DFT results

r2SCAN gives tetragonal La2Pd9Ag in P4/mmm a 5d orbital population per La atom (occupied states) of 2.1, an occupied La 5d band center relative to the Fermi level of -2.95 eV, a 4f orbital population per La atom (occupied states) of 0.3, an occupied La 4f band center relative to the Fermi level of -2.27 eV, a 4d orbital population per Pd atom (occupied states) of 9.3 and an occupied Pd 4d band center relative to the Fermi level of -2.40 eV. r2SCAN predicts that monoclinic Zr2Nb4Al3C3 in C2/c has a 4d orbital population per Zr atom (occupied states) of 2.9, an occupied Zr 4d band center relative to the Fermi level of -2.57 eV, a 4d orbital population per Nb atom (occupied states) of 4.1, an occupied Nb 4d band center relative to the Fermi level of -3.08 eV, a 3p orbital population per Al atom (occupied states) of 2.3 and an occupied Al 3p band center relative to the Fermi level of -3.02 eV.